Simulation summary

PBE0-D3(BJ) predicts that the gas-phase reaction Ta2Cl10 → 2 TaCl5 (remark: not checked against measurements) has a ΔHd at 298 K (dissociation) of 58.1 kJ/mol and a ΔrS(298 K, 1 bar) of 186 J/(mol K).

ωB97M-V//PBE0-D3(BJ) predicts that the gas-phase reaction [Hf(NH2)4]2 → 2 Hf(NH2)4 (remark: not checked against measurements) has an enthalpy change of dissociation at 298 K of 163.8 kJ/mol, a reaction Gibbs free energy at 298 K and 1 bar of 97 kJ/mol, a reaction Gibbs free energy at 500 K and 1 bar of 50 kJ/mol and a reaction Gibbs free energy at 700 K and 1 bar of 4 kJ/mol.

ωB97M-V//PBE0-D3(BJ) gives the gas-phase reaction [Hf(SiH3)4]2 → 2 Hf(SiH3)4 (remark: not checked against measurements) an enthalpy change of dissociation at 298 K of 456.9 kJ/mol, a reaction Gibbs free energy at 298 K and 1 bar of 346 kJ/mol, a reaction Gibbs free energy at 500 K and 1 bar of 281 kJ/mol and a reaction Gibbs free energy at 700 K and 1 bar of 220 kJ/mol.

PBE0-D3(BJ) gives the gas-phase reaction [Ga(SiH3)3]2 → 2 Ga(SiH3)3 (remark: not checked against measurements) an enthalpy change of dissociation at 298 K of 110.2 kJ/mol and an entropy change of the reaction at 298 K and 1 bar of 233 J/(mol K).

optB88-vdW//PBE0-D3(BJ) predicts that the gas-phase reaction Mo2I8 → 2 MoI4 (remark: not checked against measurements; a ground state's spin is unsure) has a ΔHd at 298 K (dissociation) of 36.7 kJ/mol.

ωB97M(2)//PBE0-D3(BJ) predicts that the gas-phase reaction [SnH2]2 → 2 SnH2 (remark: not checked against measurements) has an enthalpy change of dissociation at 298 K of 155.4 kJ/mol.

CCSD(T)//PBE0-D3(BJ) gives the gas-phase reaction [WH5]2 → 2 WH5 (remark: not checked against measurements) an enthalpy change of dissociation at 298 K of 407.3 kJ/mol.

optB88-vdW//PBE0-D3(BJ) gives the gas-phase reaction Mo2O2Cl6 → 2 MoOCl3 (remark: not checked against measurements; a ground state's spin is unsure) a ΔHd at 298 K (dissociation) of 92.6 kJ/mol.

ωB97M-V//PBE0-D3(BJ) predicts that the gas-phase reaction [AlH2(OH)]2 → 2 AlH2(OH) (remark: not checked against measurements) has an enthalpy change of dissociation at 298 K of 229.7 kJ/mol, a reaction Gibbs free energy at 298 K and 1 bar of 175 kJ/mol, a reaction Gibbs free energy at 500 K and 1 bar of 138 kJ/mol and a reaction Gibbs free energy at 700 K and 1 bar of 102 kJ/mol.

PBE0-D3(BJ) predicts that the gas-phase reaction [Zn(OH)2]2 → 2 Zn(OH)2 (remark: not checked against measurements) has an enthalpy change of dissociation at 298 K of 143.5 kJ/mol and an entropy change of the reaction at 298 K and 1 bar of 162 J/(mol K).

CCSD(T)//PBE0-D3(BJ) predicts that the gas-phase reaction [MoOF4]2 → 2 MoOF4 (remark: not checked against measurements) has an enthalpy change of dissociation at 298 K of 69.2 kJ/mol.

r²SCAN-D4//PBE0-D3(BJ) gives the gas-phase reaction [W(NH2)5]2 → 2 W(NH2)5 (remark: not checked against measurements; a ground state's spin is unsure) an enthalpy change of dissociation at 298 K of 59.7 kJ/mol.

r²SCAN-D4//PBE0-D3(BJ) gives the gas-phase reaction [AgBr]2 → 2 AgBr (remark: not checked against measurements) an enthalpy change of dissociation at 298 K of 190.2 kJ/mol.

ωB97M-V//PBE0-D3(BJ) predicts that the gas-phase reaction [PbCl2]2 → 2 PbCl2 (remark: not checked against measurements) has an enthalpy change of dissociation at 298 K of 128.8 kJ/mol, a reaction Gibbs free energy at 298 K and 1 bar of 78 kJ/mol, a reaction Gibbs free energy at 500 K and 1 bar of 41 kJ/mol and a reaction Gibbs free energy at 700 K and 1 bar of 4 kJ/mol.

CCSD(T)//PBE0-D3(BJ) gives the gas-phase reaction [CaEt2]2 → 2 CaEt2 (remark: not checked against measurements) an enthalpy change of dissociation at 298 K of 260.0 kJ/mol.

ωB97M(2)//PBE0-D3(BJ) predicts that the gas-phase reaction [BCl2(OtBu)]2 → 2 BCl2(OtBu) (remark: not checked against measurements) has an enthalpy change of dissociation at 298 K of 48.2 kJ/mol.